First-principles data

PBEsol+DMFT predicts that NaSrRhF₆ (P312) has a largest screened d-shell local moment in the paramagnetic phase of 0.000 Bohr magnetons and a largest instantaneous d-shell magnetic moment of 0.781 Bohr magnetons.

PBEsol+DMFT predicts that Ti₃Co₂Cu (P-3m1) has a largest screened d-shell local moment in the paramagnetic phase of 0.426 Bohr magnetons, a largest instantaneous d-shell magnetic moment of 1.646 Bohr magnetons and a quasiparticle mass enhancement 1/Z of 1.490.